crystal  symmetry  theory  remark  calculated band gap [eV]
Y3Te2Se  I4/mmm, No. 139  r2SCAN+rVV10  -  0.00
Nd7O5(SeO3)4Cl3  P-1, No. 2  hybrid DFT (HSE06)  4f levels left out  5.40